{"compound": "Ta3Mo5", "space_group": "Im-3m", "method": "r²SCAN", "density of electronic states g(E) within roughly 0.4 eV on either side of the Fermi level [states/eV per atom]": 0.544, "G_H [GPa]": 97.36, "VRH Young's modulus [GPa]": 258.4, "C11 [GPa]": 435.9, "C12 [GPa]": 156.1, "C44 [GPa]": 76.11}
{"compound": "Ag2TlAlS4", "space_group": "I-4", "system": "Pb substituting for Ag (site 1 of 2), 1 in 8", "method": "GGA-PBEsol", "substitution energy E_sub [eV]": 0.4}
{"compound": "La5ScZn4", "system": "(110) film, about 8 Å thick, with Cd for the outermost Zn", "method": "r²SCAN", "density of electronic states g(E) within roughly 0.2 eV on either side of the Fermi level [states/eV per atom]": 1.069}
{"compound": "Cu4MnTe3Se", "space_group": "Cm, #8", "method": "HSE", "calculated E_gap [eV]": 0.0}
{"compound": "CrCo3Rh5", "space_group": "Imm2", "method": "GGA-PBEsol", "remark": "doubtful", "calculated E_gap [eV]": 0.0}
{"compound": "Cd4ZnHgSe5Te", "space_group": "Cm, #8", "method": "Stillinger-Weber (force field)", "incompressibility [GPa]": 54}
{"compound": "Sc2ZnAl3", "space_group": "Pmm2, #25", "method": "SevenNet-0 (machine-learned potential)", "formation enthalpy [eV atom⁻¹]": -0.5}
{"compound": "ScZrCoGe2", "space_group": "C2/m, #12", "system": "neutral Co_Sc center, 30-atom host supercell, chemical potentials taken from the elemental phases", "method": "HSE", "remark": "doubtful: it includes the strain energy of another functional's geometry", "formation energy [eV]": 0.2}
{"compound": "Ba2GeO4", "space_group": "I4/mmm", "system": "(001) surface, 19.4 Å film", "method": "r²SCAN", "surface energy per unit area [J/m^2]": 0.4}
{"compound": "Co2AlSi", "space_group": "P4/mmm, #123", "system": "(110) surface, film thickness 11.4 Å", "method": "r²SCAN", "density of electronic states g(E) within roughly 0.2 eV on either side of the Fermi level [states/eV per atom]": 0.579}
{"compound": "CsTl2NbTe4", "space_group": "I-42m", "system": "(001) surface, 18.0 Å film", "method": "r2SCAN+D3(BJ)", "surface energy per unit area [J/m^2]": 0.2}
{"compound": "SrPdRuGe2", "space_group": "I-4m2", "system": "(100) surface, 6.3 Å film", "method": "r²SCAN", "density of electronic states g(E) within roughly 0.2 eV on either side of the Fermi level [states/eV per atom]": 0.544}